DFT results

Q: What does DFT-r2SCAN give for the (103) surface of Co3BeAl2 (P4/mmm) (no spin)?
A: The surface energy σ is 2.71 J m-2.

Q: What does DFT-r2SCAN give for ordered MnCoNiSn0.5Ge0.5 (P-4m2)?
A: The magnetic moment is 1.18 μB/atom.

Q: What does DFT-r2SCAN give for a (110) slab of rubidium hexaiodoplatinate (Fm-3m)?
A: The surface energy σ is 0.10 J m-2.

Q: What does DFT-r2SCAN give for ordered CoGe0.25Si1.75 (Fd-3m)?
A: The magnetic moment is 0.00 μB/atom.